| crystal | system | functional | remark | result |
|---|---|---|---|---|
| Cl on O's site in amorphous Ga2O3 | mean over sites | HISS | a learned potential made the glass; not checked against measurements | (1+/1-) thermodynamic transition level below the conduction band edge 0.41 eV |
| hydrogen interstitial defect in a-Ga-Zn-O, Ga/Zn = 5/1 | structure 7, 174 atoms per cell | HSE06 (relaxed in HSE06) | a learned potential made the glass; not checked against measurements; the RPA puts such levels lower in energy | +1/-1 charge-state transition level measured downward from the CBM (each charge at its preferred site, non-hydride configurations excluded at -1) -0.30 eV; CTL (+1/-1) depth from the CBM, most stable site at each charge -0.07 eV |
| F on O's site in amorphous InGaZnO4 | at an O site originally bonded to Ga at 1.82 Å, In at 2.10 Å, In at 2.11 Å | HSE06 (relaxed in HSE06) | a learned potential made the glass; not checked against measurements; one site in one model; includes a lasting rearrangement of the glass | (1+/1-) thermodynamic transition level below the conduction band edge -0.82 eV |
| O on N's site beside a vacancy of N in free-standing monolayer h-BN | - | dielectric-dependent range-separated hybrid r2SCAN | the conduction band edge is a weakly bound state; such values missed their lab check | (2+/1+) thermodynamic transition level below the conduction band edge 6.49 eV; donor ionization energy (1+/0) 5.36 eV; (0/1-) thermodynamic transition level below the conduction band edge 2.09 eV |
| oxygen interstitial defect in a-In-Zn-O, In/Zn = 1/1 | incorporated as peroxide when the defect charge is 0, one O forming bonds of 2.16 and 2.16 Å to In, the other of 2.01 Å to Zn and 2.23 Å to In | r2SCAN meta-GGA | a learned potential made the glass; not checked against measurements, and a related check on crystals missed; the RPA puts such levels lower in energy; one site in one model | (0/2-) thermodynamic transition level below the conduction band edge 0.39 eV |
| substitutional chlorine impurity (Cl_O) in amorphous In-Ga-Zn-O of composition In:Ga:Zn = 4:2:3 | at an O site with original In–O bond lengths of 2.10, 2.11 and 2.18 Å | HISS | a learned potential made the glass; not checked against measurements; one site in one model; may include the glass's own relaxation; includes a lasting rearrangement of the glass | (1+/1-) thermodynamic transition level below the conduction band edge -1.17 eV |
| N on O's site in amorphous In-Ga-Zn oxide (In:Ga:Zn = 2:1:3) | at an O site originally bonded to Zn at 1.98 Å, Zn at 2.02 Å, In at 2.07 Å, In at 2.23 Å | HSE06 (relaxed in HSE06) | a learned potential made the glass; not checked against measurements, and a related check on crystals missed; one site in one model | donor ionization energy (1+/0) 1.01 eV; (0/1-) thermodynamic transition level below the conduction band edge 0.97 eV; (1+/1-) thermodynamic transition level above the valence band edge 1.34 eV; (1+/0) thermodynamic transition level above the valence band edge 1.32 eV; acceptor ionization energy (0/1-) 1.35 eV |
| interstitial O2 molecule in 10:1:1 amorphous In-Ga-Zn oxide (ratio In:Ga:Zn) | at a site next to a void, relaxing in charge state 0 to triplet O2 with one O–In bond of 2.64 Å and the other O not bonded to any metal | HSE06 hybrid DFT | a learned potential made the glass; not checked against measurements, and a related check on crystals missed; one site in one model; includes a lasting rearrangement of the glass | (0/2-) thermodynamic transition level below the conduction band edge 0.53 eV; (1-/2-) thermodynamic transition level below the conduction band edge 0.58 eV |